{"formula": "phosphosilicate glass with one P to eight Si (modelled as Si32P4O74)", "case": "reaction P-O + CH3OH → P-OCH3 + H-O of one molecule with one P-O bond, at one 1.58 Å bond picked as typical, with the attacked P bonded to 4 O, and the leaving O to 2 P at an angle of 132° to the bond, at the transition state", "xc": "r2SCAN+rVV10", "remark": "the glass is a bond-switching model; other bonds change too; the highest of 2 saddles; the H passes by way of another atom", "distance between the attacked P and the leaving O [Å]": 2.44, "P–O distance (attacked atom to the molecule's O) [Å]": 1.54, "distance d(O–H) between the molecule's O and the H being transferred [Å]": 2.71, "d(O_leaving–H_transferred) [Å]": 1.70}